DFT results

HSE06 on r2SCAN geometries predicts that Ti_Si at the Si core of the 90° Shockley partial dislocation in SiC in F$\bar{4}$3m (Burgers vector 1/6⟨112⟩, line along ⟨110⟩, glide plane (111), core structure: glide set, with the double-period reconstruction, one defect per 12.3 Å of line) (remark: not checked against measurements) has a lowest-formation-energy charge state in the dislocation core, E$_{F}$ at midgap of 0.00 e, a ground-state charge of the defect in bulk material away from the dislocation, E$_{F}$ at the middle of the band gap of 0.00 e and a +2/0 charge-state transition energy at the dislocation core, referenced to the bulk valence band edge of 1.06 eV.